First-principles data

rev-vdW-DF2 run on AlH(CH3)2 adsorbed on Al/Ir-terminated IrAl(110) precovered with 7.8 CH3 per nm², 1.02 nm² cell (remark: an adsorbed state may be short-lived) finished: Bader charge on the adsorbate (net) = 0.01 e, ΔΦ_ads = 0.26 eV, ω_max of the adsorbate (harmonic) = 3001 cm⁻¹